Calculated properties

Pd23AuSb12Te12 (#146) by r²SCAN -> formation energy per atom -0.38 eV per atom
Zn8In7GaP8S8 (#160) by B3LYP -> formation energy per atom -0.66 eV per atom